Computed values

With r²SCAN, we obtain for Cs2NaVO4 [P21/m] a net magnetic moment of 0.00 μB per atom. With LDA, we obtain for MoSeO₄ [P2/m] a net magnetic moment of 0.00 μB per atom. Calculations on Cr₃NaCs₂F₁₂ [R-3m] with r²SCAN yield a net magnetic moment of 0.50 μB per atom. With r²SCAN, we obtain for Ga₂Cr₂K₂O₇ [P-3m1] a net magnetic moment of 0.00 μB per atom.